Computed values

In4Ga2P5As in Pm, neutral Ga vacancy (next to 4 P), 24-atom cell by HSE06 (remark: doubtful: the moment doesn't fit the electron count, so bands are partly filled on this k-mesh) => calculated widest gap near the Fermi level 0.892 eV, calculated gap between filled and empty levels 0.000 eV, net spin moment of the cell 1.25 μB, largest spin moment on one atom 0.319 μB
VMo4 in C2/m, monoclinic, (0 1 0)-oriented surface, 4.4 Å thick by r²SCAN => surface energy 2.99 J/m2